Simulation summary

Crystal	Case	Functional	Energy of mixing from Bi5SbTe9 and Bi5SbSe9 as such sheets [meV/atom]
Bi$_{5}$SbTe$_{3}$Se$_{6}$	two-dimensional crystal	PBEsol	19.30